Computed values

BiPtCa4O (I4mm, no. 107), neutral Bi vacancy defect (v_Bi), 35-atom cell | r2SCAN | mean outward relaxation of the nearest neighbours around the defect: 0.051 Å | greatest distance moved by any host atom: 0.113 Å
Ga2PtZr (Pnma, no. 62), neutral Pt vacancy defect (v_Pt), 32-atom cell | r2SCAN | mean outward relaxation of the nearest neighbours around the defect: -0.063 Å | greatest distance moved by any host atom: 0.366 Å
Sn6InCu3Au2 (R-3, no. 148), neutral Au on the Cu site (Au_Cu) (next to 1 Au, 1 In and 6 Sn), 24-atom cell | r2SCAN | mean outward relaxation of the nearest neighbours around the defect: 0.086 Å | greatest distance moved by any host atom: 0.096 Å
RhIr (R-3m, no. 166), neutral Rh vacancy defect (v_Rh), 32-atom cell | r2SCAN | mean outward relaxation of the nearest neighbours around the defect: -0.021 Å | greatest distance moved by any host atom: 0.038 Å
Al5InSb6 (Pm, no. 6), neutral In vacancy defect (v_In), 48-atom cell | r2SCAN | mean outward relaxation of the nearest neighbours around the defect: -0.350 Å | greatest distance moved by any host atom: 0.467 Å
Ge2TeS2 (Cc, no. 9), neutral Ge vacancy defect (v_Ge) (4-fold site), 30-atom cell | r2SCAN | mean outward relaxation of the nearest neighbours around the defect: -0.077 Å | greatest distance moved by any host atom: 1.517 Å
Pb8S5Se3 (P-1), neutral S vacancy (site 2 of 3), 32-atom cell | r2SCAN | mean outward relaxation of the nearest neighbours around the defect: -0.064 Å | greatest distance moved by any host atom: 0.102 Å
Mg4Sr5Ba (P4/mmm, no. 123), neutral Sr vacancy defect (v_Sr) (site 1 of 3), 40-atom cell | r2SCAN | mean outward relaxation of the nearest neighbours around the defect: -0.674 Å | greatest distance moved by any host atom: 0.679 Å
CsFeF4 (P4/nmm), neutral Fe vacancy, 24-atom cell | r2SCAN (remark: not the ground state) | mean outward relaxation of the nearest neighbours around the defect: 0.274 Å | greatest distance moved by any host atom: 0.476 Å
Bi2Sb2Te3 (R-3m, no. 166), neutral Te on the Sb site (Te_Sb), 28-atom cell | r2SCAN | mean outward relaxation of the nearest neighbours around the defect: 0.048 Å | greatest distance moved by any host atom: 0.117 Å
AlSc3Y2N6 (Pm, no. 6), neutral N vacancy defect (v_N) (site 3 of 6), 24-atom cell | r2SCAN | mean outward relaxation of the nearest neighbours around the defect: 0.064 Å | greatest distance moved by any host atom: 0.163 Å
Sn2PbBa3O9 (P-3m1, no. 164), neutral Sn vacancy defect (v_Sn), 30-atom cell | r2SCAN | mean outward relaxation of the nearest neighbours around the defect: 0.106 Å | greatest distance moved by any host atom: 0.227 Å
PdNb5Ta2 (I4/mmm, no. 139), neutral Ta on the Pd site (Ta_Pd), 32-atom cell | r2SCAN | mean outward relaxation of the nearest neighbours around the defect: -0.003 Å | greatest distance moved by any host atom: 0.016 Å
Al3Ga3As5Sb (Pm, no. 6), neutral As vacancy defect (v_As) (site 2 of 5), 24-atom cell | r2SCAN | mean outward relaxation of the nearest neighbours around the defect: -0.188 Å | greatest distance moved by any host atom: 0.675 Å
InAl3As3Sb (P1), neutral Al vacancy (next to 3 As and 1 Sb), 32-atom cell | r2SCAN | mean outward relaxation of the nearest neighbours around the defect: -0.172 Å | greatest distance moved by any host atom: 0.392 Å
BiCuCa (Pnma, no. 62), neutral Cu vacancy defect (v_Cu), 24-atom cell | PBEsol (remark: doubtful: the result may have an error that comes from the set-up or the analysis) | mean outward relaxation of the nearest neighbours around the defect: -0.074 Å
BiRh4Sr2Sb3 (C222, no. 21), neutral Rh vacancy defect (v_Rh) (site 2 of 3), 30-atom cell | r2SCAN | mean outward relaxation of the nearest neighbours around the defect: -0.022 Å | greatest distance moved by any host atom: 0.108 Å
GdZnAsO (P4/nmm), neutral Zn vacancy, 32-atom cell | PBEsol (remark: doubtful: the result may have an error that comes from the set-up or the analysis) | mean outward relaxation of the nearest neighbours around the defect: -0.105 Å
Al4CuNi3 (Im-3m, no. 229), neutral Al vacancy defect (v_Al), 32-atom cell | r2SCAN | mean outward relaxation of the nearest neighbours around the defect: -0.017 Å | greatest distance moved by any host atom: 0.156 Å
In6GaP6Sb (Cm), neutral Ga-on-In antisite (site 1 of 6), 42-atom cell | r2SCAN | mean outward relaxation of the nearest neighbours around the defect: -0.144 Å | greatest distance moved by any host atom: 0.159 Å
MoNbS2Se2 (Pmm2, no. 25), neutral S vacancy defect (v_S) (next to 2 Mo and 1 Nb), 24-atom cell | r²SCAN+D3(BJ) | mean outward relaxation of the nearest neighbours around the defect: 0.087 Å | greatest distance moved by any host atom: 0.353 Å
AlGaNAs (Cm, no. 8), neutral Al on the As site (Al_As) (next to 1 Al and 3 Ga), 36-atom cell | PBEsol | mean outward relaxation of the nearest neighbours around the defect: -0.004 Å | greatest distance moved by any host atom: 0.404 Å
PtNi5GeSi5 (Pm), neutral Ni vacancy (site 1 of 5), 24-atom cell | r2SCAN | mean outward relaxation of the nearest neighbours around the defect: -0.062 Å | greatest distance moved by any host atom: 0.107 Å
SnGe7Si4 (Pm), neutral Ge vacancy (site 4 of 7), 24-atom cell | r2SCAN | mean outward relaxation of the nearest neighbours around the defect: -0.156 Å | greatest distance moved by any host atom: 0.375 Å